SiO$_2$ with an amorphous structure, one Ne atom, at one cell's bottleneck, in a ring of 7 Si and 7 O atoms, centred 2.26 Å from the nearest atom of the undisturbed glass, closest contact Ne to O 2.43 Å, at the transition state; r²SCAN+rVV10 (remark: a learned potential made the glass); Bader charge of Ne: -0.03 e; largest displacement of an atom of the glass: 0.19 Å; strain energy of the glass: 0.10 eV
amorphous SiOCN containing 11 atomic percent hydrogen (modeled as Si$_{40}$O$_{40}$N$_{18}$C$_{10}$H$_{14}$), one Ne atom, at one cell's lowest site, centred 2.57 Å from the nearest atom of the undisturbed glass, closest contact Ne to H 2.57 Å, at rest; r²SCAN+rVV10 (remark: the glass is a bond-switching model); Bader charge of Ne: -0.02 e; largest displacement of an atom of the glass: 0.02 Å; strain energy of the glass: 0.00 eV
hydrogenated a-C containing 36 atom % H (C$_{96}$H$_{54}$ supercell), one Ne atom, at one cell's lowest site, centred 2.61 Å from the nearest atom of the undisturbed glass, closest contact Ne to H 2.61 Å, at rest; r²SCAN+rVV10 (remark: the glass is a bond-switching model); Bader charge of Ne: -0.02 e; largest displacement of an atom of the glass: 0.01 Å; strain energy of the glass: 0.00 eV
AlN with an amorphous structure, one Ne atom, at one cell's bottleneck, in a ring of 4 Al and 4 N atoms, centred 1.24 Å from the nearest atom of the undisturbed glass, closest contact Ne to Al 1.94 Å, at the transition state; r²SCAN+rVV10 (remark: a learned potential made the glass; bonds of the glass change); Bader charge of Ne: -0.13 e; largest displacement of an atom of the glass: 0.79 Å; strain energy of the glass: 1.71 eV
amorphous SiBCN with 8% H (modelled as Si28B24N54C8H10), one Ne atom, at one cell's lowest site, centred 2.57 Å from the nearest atom of the undisturbed glass, closest contact Ne to H 2.58 Å, at rest; r²SCAN+rVV10 (remark: the glass is a bond-switching model); Bader charge of Ne: -0.03 e; largest displacement of an atom of the glass: 0.01 Å; strain energy of the glass: 0.00 eV
porous organosilicate glass (SiCOH) with two methyl groups to three Si (modelled as Si27C18O45H54), one Ne atom, at one cell's lowest site, centred 2.46 Å from the nearest atom of the undisturbed glass, closest contact Ne to H 2.54 Å, at rest; r²SCAN+rVV10 (remark: the glass is a bond-switching model); Bader charge of Ne: -0.01 e; largest displacement of an atom of the glass: 0.08 Å; strain energy of the glass: 0.00 eV
amorphous SiOC (9 at.% C, no H, modeled as Si$_{42}$C$_{10}$O$_{64}$), one Ne atom, at one cell's bottleneck, in a ring of 14 Si, 1 C and 13 O atoms, centred 2.97 Å from the nearest atom of the undisturbed glass, closest contact Ne to O 2.97 Å, at the transition state; r²SCAN+rVV10 (remark: the glass is a bond-switching model; the top is approximate, as no saddle converged); Bader charge of Ne: -0.01 e; largest displacement of an atom of the glass: 0.04 Å; strain energy of the glass: 0.00 eV
organosilicate glass (SiCOH) with one methyl group to three Si (modelled as Si30C10O55H30), one Ne atom, at one cell's bottleneck, in a ring of 9 Si and 9 O atoms, centred 2.15 Å from the nearest atom of the undisturbed glass, closest contact Ne to H 2.27 Å, at the transition state; r²SCAN+rVV10 (remark: the glass is a bond-switching model); Bader charge of Ne: -0.03 e; largest displacement of an atom of the glass: 0.14 Å; strain energy of the glass: 0.02 eV
Si$_2$N$_2$O with an amorphous structure, one Ne atom, at one cell's bottleneck, in a ring of 7 Si, 6 N and 1 O atoms, centred 1.86 Å from the nearest atom of the undisturbed glass, closest contact Ne to O 2.14 Å, at the transition state; r²SCAN+rVV10 (remark: a learned potential made the glass); Bader charge of Ne: -0.06 e; largest displacement of an atom of the glass: 0.34 Å; strain energy of the glass: 0.50 eV
amorphous Nb2O5, one Ne atom, at one cell's bottleneck, in a ring of 5 Nb and 5 O atoms, centred 2.13 Å from the nearest atom of the undisturbed glass, closest contact Ne to O 2.33 Å, at the transition state; r²SCAN+rVV10 (remark: a learned potential made the glass); Bader charge of Ne: -0.04 e; largest displacement of an atom of the glass: 0.24 Å; strain energy of the glass: 0.15 eV
Si$_4$O$_5$N$_2$ with an amorphous structure, one Ne atom, at one cell's bottleneck, in a ring of 7 Si, 3 N and 4 O atoms, centred 2.17 Å from the nearest atom of the undisturbed glass, closest contact Ne to O 2.34 Å, at the transition state; r²SCAN+rVV10 (remark: a learned potential made the glass; the top is approximate, as no saddle converged); Bader charge of Ne: -0.05 e; largest displacement of an atom of the glass: 0.21 Å; strain energy of the glass: 0.21 eV
HfSiO$_4$ with an amorphous structure, one Ne atom, at one cell's bottleneck, in a ring of 2 Hf, 4 Si and 6 O atoms, centred 1.85 Å from the nearest atom of the undisturbed glass, closest contact Ne to O 2.29 Å, at the transition state; r²SCAN+rVV10 (remark: a learned potential made the glass); Bader charge of Ne: -0.04 e; largest displacement of an atom of the glass: 0.45 Å; strain energy of the glass: 0.35 eV
amorphous SiC:H dielectric whose H atomic fraction is 42% (represented by Si$_{40}$C$_{44}$H$_{60}$), one Ne atom, at one cell's lowest site, centred 2.93 Å from the nearest atom of the undisturbed glass, closest contact Ne to H 2.93 Å, at rest; r²SCAN+rVV10 (remark: the glass is a bond-switching model); Bader charge of Ne: -0.02 e; largest displacement of an atom of the glass: 0.01 Å; strain energy of the glass: 0.00 eV
carbon-bridged OSG (SiCOH) with bridging CH$_2$:O = 1:3 (model Si$_{32}$C$_{16}$O$_{48}$H$_{32}$), one Ne atom, at one cell's lowest site, centred 2.33 Å from the nearest atom of the undisturbed glass, closest contact Ne to H 2.45 Å, at rest; r²SCAN+rVV10 (remark: the glass is a bond-switching model); Bader charge of Ne: -0.02 e; largest displacement of an atom of the glass: 0.15 Å; strain energy of the glass: 0.00 eV
amorphous SiN:H network in which H makes up 20% of the atoms (Si$_{44}$N$_{62}$H$_{26}$ cell), one Ne atom, at one cell's bottleneck, in a ring of 6 Si and 6 N atoms, centred 1.18 Å from the nearest atom of the undisturbed glass, closest contact Ne to H 1.85 Å, at the transition state; r²SCAN+rVV10 (remark: the glass is a bond-switching model); Bader charge of Ne: -0.07 e; largest displacement of an atom of the glass: 0.75 Å; strain energy of the glass: 0.69 eV
amorphous SiO2 with one OH group to six Si (modelled as Si36O75H6), one Ne atom, at one cell's bottleneck, in a ring of 7 Si and 7 O atoms, centred 2.1 Å from the nearest atom of the undisturbed glass, closest contact Ne to O 2.34 Å, at the transition state; r²SCAN+rVV10 (remark: the glass is a bond-switching model); Bader charge of Ne: -0.03 e; largest displacement of an atom of the glass: 0.30 Å; strain energy of the glass: 0.16 eV
amorphous TiO2, one Ne atom, at one cell's lowest site, centred 2.58 Å from the nearest atom of the undisturbed glass, closest contact Ne to O 2.65 Å, at rest; r²SCAN+rVV10 (remark: a learned potential made the glass); Bader charge of Ne: -0.03 e; largest displacement of an atom of the glass: 0.08 Å; strain energy of the glass: 0.02 eV